Mg2PbSe2Te (space group P3m1, trigonal) / PBEsol / reciprocal of the direction-averaged inverse hole effective mass 0.330 m0
SnGaAgSe4 (space group Imma, orthorhombic) / PBEsol (remark: doubtful: the average over energy may be far from the value at the Fermi level itself, and can even change the other way) / electronic density of states near the Fermi level (within about 0.4 eV) 0.279 states/eV per atom
Ga2Cu2STe3 (space group Pc, monoclinic), P1 order with 42% unlike pairs / LDA (remark: doubtful: it includes the strain energy of another functional's geometry) / ΔE relative to the C2 configuration 6.394 meV atom⁻¹
ordered Hf0.75Zr0.25O2 (space group I-42m, tetragonal) / PBEsol / V/N 11.0 Å³ per atom
AlTi7N2 (space group Fm-3m, cubic) / MACE-MPA-0 (machine-learned potential) / bulk modulus B0 151 GPa
ordered Hf0.8Zr0.2Mn (space group P4/mmm, tetragonal), spins alternating (110) planes / r2SCAN / total magnetic moment per atom 0.00 μB/atom
NbInBr5 (space group Imma, orthorhombic) / vdW-DF-cx (remark: doubtful: it includes the strain energy of another functional's geometry) / formation enthalpy -1.04 eV/atom
PtSn2TaS8 (space group P2/m, monoclinic), -1% biaxial strain in the (001) plane / LDA / calculated band gap 0.00 eV
Al3AuNb2 (space group R-3m, rhombohedral) / MACE-MPA-0 (machine-learned potential) / bulk modulus B0 161 GPa
OsWKO6 (space group P312, trigonal) / r2SCAN / V/N 15.5 Å³ per atom
Hf2Zr2Al3 (space group P6/mmm), -1% biaxial strain in the (0001) plane / r2SCAN / perpendicular strain ε⊥ along the (0001) normal 0.554 %
SnAuZr (space group P6_3mc, hexagonal) / PET-OMAD-S (machine-learned potential) / bulk modulus B0 111 GPa
Cu2In3Sn (space group Cmmm) / SCAN+rVV10 (remark: doubtful: it includes the strain energy of another functional's geometry) / formation enthalpy 0.20 eV/atom
Sn2AuPt9 (space group P4/mmm, tetragonal), +2% biaxial strain in the (001) plane / HSE06 / electronic density of states near the Fermi level (within about 0.4 eV) 0.638 states/eV per atom / avg. in-plane stress (+ = tension) 2.429 GPa
half-Heusler NiTiGe, +2.4% uniaxial strain along [111] / HLE16 / electron effective mass 0.81 m0
CdHg2ZnS4 (space group P3m1) / r2SCAN (remark: without LO-TO splitting) / highest-frequency Γ mode without LO–TO splitting 322 cm-1
AlGa4N2As3 (space group R3m, rhombohedral), +1% uniaxial strain along [1-100] / SevenNet-l3i5 (machine-learned potential) / V/N 18.2 Å³ per atom
C8H18N2O4 (space group C2/m) / rVV10 / formation enthalpy -0.47 eV/atom
PdO2F (space group C2221), on the lattice of NiO2F / SCAN+rVV10 / electronic density of states near the Fermi level (within about 0.2 eV) 0.370 states/eV per atom
Mn5Co (space group P-62m) / RPA@r2SCAN / formation enthalpy 0.01 eV/atom
PtCo3Fe3Mn (space group Pmm2, orthorhombic), +0.8% biaxial strain in the (010) plane / r2SCAN / maximum first-shell bond length around cobalt 3.050 Å / perpendicular strain ε⊥ along the (010) normal -0.526 %
Sc2LuY3O9 (space group P3m1, trigonal) / MACE-MPA-0 (machine-learned potential) / V/N 12.8 Å³ per atom
Pt3Ni4 (space group R3) / HSE06 / total magnetic moment per atom 0.70 μB/atom
Y2Si2O7 (space group P21/m), -1% biaxial strain in the (001) plane / r2SCAN / electron effective mass 0.49 m0